When beryllium molybdate (space group #152) is calculated with r2SCAN, the theoretical density is 3.27 g/cm3, the E_hull (compound itself excluded from the hull) is 4 meV atom⁻¹ and the atomisation energy per atom is 5.83 eV atom⁻¹.

We ran r2SCAN on Ca6GaSbO2 (space group Fm-3m) and found that its theoretical density is 3.54 g/cm3, its E_hull (compound itself excluded from the hull) is -7 meV atom⁻¹, its atomisation energy per atom is 4.11 eV atom⁻¹ and its DOS(EF) is 0.02 per eV per atom.

We ran HSE (33% exact exchange) defect energies in mass action on GaAs with Zn impurities at 10^18.1 cm⁻³, grown at 675 °C under conditions corresponding to 0.5 on a scale from anion-poor (0) to anion-rich (1) and found that its log₁₀ of the hole density in cm⁻³ is 18.03 and its thermodynamic supersaturation is -0.609 eV.

We ran HSE06 on MoY6O12 (space group #148) and found that its calculated min. direct gap is 3.72 eV.